DFT results

the reaction CO* → C* + O* on Al-terminated γ-TiAl(110) by rev-vdW-DF2 (remark: this method missed its lab check) -> activation barrier from the adsorbed reactant 0.35 eV, energy of the transition state relative to the gas-phase reactant -1.25 eV
H_O in a-InZnO (In:Zn = 1:2), mean over 3 sites with 4 Zn around the site, Fermi level at the conduction band minimum, against ½O2 and ½H2 by HSE06 hybrid DFT (remark: a learned potential made the glass; not checked against measurements) -> formation energy (charge +1) 2.66 eV
C-type scandium oxide, H_i, in the q = +1 charge state by r2SCAN meta-GGA (remark: such values missed their lab check, which had only other elements) -> initial-state Sc 2p binding-energy shift from the perfect crystal (one atom 3.9 Å from the defect's centre) 0.32 eV
polar orthorhombic (Pca21) ZrO2 with uncompensated vacancies on 3.12% of the O sites, (001) film at 0% biaxial strain, Zr32O62 cell, single domain, axis 1 the long one and 3 along the polarization as counted from fluorite by r2SCAN+rVV10 (remark: not checked against measurements) -> piezoelectric constant d33,f of a clamped film (along its normal) -6.07 pm/V
4H-silicon carbide [P63mc], F_C-N_C associate, 4H, q = 0, C1 defect symmetry by RPBE at r2SCAN's lattice -> bond length F-Si (the shortest at the defect) 1.659 Å, mean distance from N to 3 Si neighbours (for the defect's N) 1.776 Å
pristine iridium (111) substrate, O atom (in C4O4W; bonded to C; O-C 1.15 Å; one of 3 alike) of reacted W(CO)6 (split into C4O4W (on Ir) and 2 × CO (on Ir)), surface coverage 0.98 nm⁻² by RPBE ΔSCF on r2SCAN+rVV10 geometries (remark: its lab check passed, but had no case like this; other products may be lower) -> core-level O 1s binding energy (from the Fermi level, calibrated to one measured line) 531.67 eV
hydroxylated α-Al2O3(0001), with 15.3 bridging OH per nm², reaction O-H* + MoF6 → O-MoF5* + HF (first ligand exchange), 1.37 nm² cell by ωB97M-V//r2SCAN+rVV10 (remark: not checked against measurements) -> adsorption energy before reaction (negative if bound) -0.67 eV, reaction energy (from the separated reactants to the separated products) -0.79 eV, reaction energy (from the separated reactants to the adsorbed products, before desorption) -1.40 eV, desorption energy of the gaseous product 0.61 eV
H-transfer step from adsorbed CH3CH2CH2C to the Mo(110) surface, CH3CH2CH2C* → CH3CH2CHC* + H* by harmonic transition-state theory on r2SCAN+rVV10//rev-vdW-DF2 (remark: the same calculation in rev-vdW-DF2 missed its lab check on barriers) -> log10 of the forward rate constant in s⁻¹ (200 °C) 9.7, log10 of the forward rate constant in s⁻¹ (300 °C) 10.2, log10 of the forward rate constant in s⁻¹ (400 °C) 10.6, log10 of the backward rate constant in s⁻¹ (300 °C, per site at unit coverages) 6.8
formation of TiCpCl2* + Al(CH3)2Cl2* from TiCpCl3* + Al(CH3)2Cl* on the Al-terminated Al3Ti(110) slab by harmonic transition-state theory on RPBE//rev-vdW-DF2 (remark: only an estimate, as no saddle converged) -> log10 of the backward rate constant in s⁻¹ (300 °C, per site at unit coverages) 2.4
thermal ALD of IrSi on Si-terminated IrSi(011) (axes b < a < c) from IrCl(CO)3, then SiH2Cl2, doses: 10 Pa for 2 s then 100 Pa for 10 s, with 5 s purges by a mean-field microkinetic model on r2SCAN+rVV10//rev-vdW-DF2 (worse than guessing on published processes) (remark: this model missed its lab check; growth from the precursor alone may be false; the model has no sink for the precursor's carbon, so any that stays limits growth; some by-products' volatility is assumed; saturation is unsure, as dense layers rebuild the surface; self-limited growth, off the film's composition; not yet steady) -> net Ir growth per cycle (200 °C) 0.71 atoms/nm², net Si growth per cycle (200 °C) 0.00 atoms/nm²
gaseous Ge(NCO)3, name: tris(isocyanato)germanium by ωB97M-V//ωB97X-D3(BJ) (remark: not checked against measurements) -> adiabatic ionization energy 8.05 eV
free pair of neutral calcium and strontium atoms, lowest state found, E(AB) − E(A) − E(B) by scalar-relativistic r2SCAN (remark: not checked against measurements) -> interaction energy (1.2 Å apart) 67.35 eV, interaction energy (1.3 Å apart) 47.55 eV, interaction energy (1.4 Å apart) 33.91 eV, interaction energy (1.5 Å apart) 24.38 eV, interaction energy (1.6 Å apart) 17.60 eV, interaction energy (1.8 Å apart) 9.410 eV